Compound & Symmetry & Case & Theory & Remark & Result \\
\hline
hexagonal aluminium nitride & P63mc & WZ, (10-10)[0001] shear loading, other σij = 0 & GGA-PBEsol & - & true shear stress at a shear strain of 21% 21.4 GPa; true shear stress at a shear strain of 24.5% 23.9 GPa \\
trigonal lanthanum sesquioxide & P-3m1 & A-type structure, in shear on (11-20) along [0001], other stresses relaxed & RPBE & the indices depend on the axes' setting, which may be turned 180° about c from the usual one & true shear stress at a shear strain of 1.4% 0.24 GPa; true shear stress at a shear strain of 3.5% 0.62 GPa; true shear stress at a shear strain of 7% 1.33 GPa; true shear stress at a shear strain of 10.5% 2.03 GPa; true shear stress at a shear strain of 14% 2.66 GPa; true shear stress at a shear strain of 17.5% 3.18 GPa \\